DFT results

formula & space group & system & functional & result & experiment \\
\hline
Hf$_8$C$_5$ & R$\bar{3}$m, rhombohedral & biaxially strained by -2% in the (0001) plane & r2SCAN & density of states N(E) averaged over approximately E$_F$ ± 0.4 eV 0.381 states/eV per atom; ΔE vs. the undeformed cell 17.02 meV atom⁻¹; mean biaxial stress (tension positive) -9.185 GPa & - \\
beta-quartz GeO$_2$ & - & - & HSE06@PBE & calculated minimum direct band gap 5.197 eV & GeO2 (rutile, P42/mnm): band gap = 4.68 eV \\